Simulation summary

Task: estimate the r2SCAN-D4//ωB97X-D3(BJ) result for the gas-phase dissociation AsCl2(NHMe) → AsCl(NHMe) + Cl (remark: not checked against measurements).
Answer: D_0 3.33 eV

Q: What does r2SCAN-D4//ωB97X-D3(BJ) give for the gas-phase dissociative ionization e⁻ + C2HF5 → CF3 + CHF2⁺ + 2 e⁻ (parent molecule: pentafluoroethane)?
A: The thermochemical onset at 0 K is 12.54 eV.

Q: What does PBEsol ΔSCF on r2SCAN+rVV10 geometries give for a C atom (bonded to 2 H, C and P) of intact adsorbed BuPO3H2 on SiO2 (amorphous, dried, strained and exposed Si, free OH: 1.4/nm²) (coverage 0.69 per nm²) (remark: not checked against measurements; one small patch, and a learned potential made the glass; the surface is metastable, as it has a lower form; at best metastable, as a reacted form is lower)?
A: The core-level C 1s binding-energy shift (relative to C bonded to 2 H, C and P in gaseous BuPO3H2) is 0.97 eV.

Q: What does r2SCAN+rVV10 give for P42/nmc ZrO2 containing 6.25 cation% La, compensating O vacancies on 1.56% and further uncompensated O vacancies on 1.56% of the O sites (stress-free, one quasi-random Zr30La2O62 cell)?
A: The mass density ρ is 6.079 g cm⁻³ and the effective polar phonon frequency is 206 1/cm.

Task: estimate the rev-vdW-DF2 + harmonic transition-state theory result for near-surface diffusion of H deeper into Al/Sc-terminated Al3Sc(111) (the most weakly bound atom of an adsorbed layer of 10.3 H atoms/nm² (9 per cell), with the others left on the surface, from its most stable site on the surface to that up to 2.15 Å deep, no tunneling) (remark: not checked against measurements; the saddle leads to a state with another adatom moved).
Answer: log₁₀(k/s⁻¹) at 200 °C 6.0, log₁₀(k/s⁻¹) at 300 °C 7.2 and log₁₀(k/s⁻¹) at 400 °C 8.1

Task: estimate the CCSD(T)//ωB97X-D3(BJ) result for the gas-phase dissociation Se(OH)2 → Se(OH) + OH (remark: not checked against measurements).
Answer: D_0 2.90 eV

Q: What does HSE06 on r2SCAN geometries give for a Ga atom (neighbours O at 1.82, 1.88 and 1.90 Å; nearest metal Zn at 2.90 Å; 1.72 Å from the defect) with the most spin in its sphere at an O vacancy (charge +1; the missing O was bonded to 2 Ga and 1 Zn; nearest metals Ga at 1.7 Å, Ga at 1.7 Å, Zn at 2.0 Å, Zn at 3.1 Å and Zn at 3.5 Å) in a-InGaZnO (In:Ga:Zn = 1:3:6) (remark: not checked against measurements; a learned potential made the glass; this method's Ga and In couplings were 30 to 70% too small in two measured radicals; the isotropic part lacks core polarization; this form is never the stable one in HSE06)?
A: The ⁶⁹Ga isotropic hyperfine coupling constant is 2698 MHz, the ⁶⁹Ga principal HFCC (smallest in magnitude) is 2617 MHz, the intermediate-magnitude principal value of the ⁶⁹Ga hyperfine tensor is 2619 MHz and the ⁶⁹Ga hyperfine coupling Azz (largest-magnitude principal value) is 2858 MHz.

Task: estimate the HSE06 on r2SCAN geometries result for a Zn atom (bonded to 4 O; 3.34 Å from the defect) at interstitial H (charge -1; as H on metal; nearest metals In at 1.8 Å, In at 1.9 Å, Zn at 2.8 Å, Zn at 3.0 Å and Zn at 3.3 Å) in amorphous InGaZnO4 of low density (5.24 g/cm³) (remark: such values missed their lab check; a learned potential made the glass; usually not the lowest form at this charge; includes a lasting rearrangement of the glass; the sign means little, as η is near 1).
Answer: ⁶⁷Zn quadrupole coupling C_Q (eQV_zz/h) -14.8 MHz

Q: What does r2SCAN+rVV10//rev-vdW-DF2 give for the surface reaction SiH2I* → SiHI* + H* on the Si-terminated PtSi(011) surface (axes b < a < c) (remark: the same calculation in rev-vdW-DF2 missed its lab check)?
A: The activation energy from the adsorbed reactant is 0.62 eV.

Q: What does ωB97M-V//ωB97X-D3(BJ) give for the gas-phase protolysis Ti(N(CH3)2)3Cp + HCl → Ti(N(CH3)2)2CpCl + HN(CH3)2 (remark: this method missed its lab check on transition metals' reaction enthalpies)?
A: The ΔH_rxn at 298 K is -105.6 kJ mol⁻¹, the Gibbs free energy of the products relative to the reactants at 100 °C and 1 bar is -114.3 kJ mol⁻¹, the Gibbs free energy of the products relative to the reactants at 200 °C and 1 bar is -117.0 kJ mol⁻¹, the Gibbs free energy of the products relative to the reactants at 300 °C and 1 bar is -119.5 kJ mol⁻¹ and the Gibbs free energy of the products relative to the reactants at 400 °C and 1 bar is -121.9 kJ mol⁻¹.

Task: estimate the r2SCAN+rVV10//rev-vdW-DF2 result for the reaction Rh(acac)(cod)* + O* → Rh(cyclo[CH2CH2CHCHCH2CHCHCH])(acac)* + OH* on Rh(111) (acac: acetylacetonate, cod: 1,5-cyclooctadiene) (remark: the same calculation in rev-vdW-DF2 missed its lab check; the slab's lower magnetic state isn't used).
Answer: activation barrier from reactants adsorbed at infinite separation 1.71 eV

Task: estimate the binary-encounter-Bethe (BEB) theory on Hartree-Fock orbitals with an ωB97M-V threshold result for gaseous ReI2 (name: rhenium diiodide) (remark: not checked against measurements; Hartree-Fock's electronic state may differ from DFT's).
Answer: total electron-impact ionization cross section at 70 eV 15.2 Å², total electron-impact ionization cross section at 100 eV 14.0 Å², total electron-impact ionization cross section at 200 eV 10.4 Å², total electron-impact ionization cross section at 500 eV 5.80 Å² and total electron-impact ionization cross section at 1000 eV 3.45 Å²

Q: What does r2SCAN ΔSCF on r2SCAN+rVV10 geometries give for an N atom (bonded to 2 C and Ti; one of 2 alike) of intact adsorbed Ti(NMe2)4 on p(2×2) asymmetric-dimer reconstruction of clean Si(100) (coverage 0.85 per nm²) (remark: its lab check passed, but had no case like this; partly dissociated, with a bond stretched by over 18%)?
A: The BE(N 1s) relative to E_vac of the surface prior to adsorption (single-line experimental calibration) is 403.10 eV.

Q: What does r2SCAN+rVV10//rev-vdW-DF2 give for the reaction CH2CHCCH* + O* → CHCHCCH* + OH* on Mo(110) (remark: not checked against measurements)?
A: The reaction energy E_rxn, non-interacting separate adsorbates is 0.79 eV.

Q: What does RPBE on r2SCAN geometries give for Al on Cu's site at the top of the slip by 1/6[11-2] on (111) in Cu (space group Fm-3m) (remark: not checked against measurements)?
A: The segregation energy at the site closest to the fault plane (negative = bound) is -0.023 eV.

Q: What does r2SCAN+rVV10 on r2SCAN geometries give for an extra Al atom in amorphous TeO2 (charge +1, Fermi level at mid-gap, mean over cells' lowest sites) (remark: not checked against measurements; a learned potential made the glass)?
A: The formation energy in the Al-rich limit (bulk Al reference) is -5.05 eV and the solution energy with a gas-phase Al atom as reference is -8.79 eV.